Calculated properties

We ran PBEsol on NiAs-type MgSe in P63/mmc and found that its volume is 20.2 A^3/atom.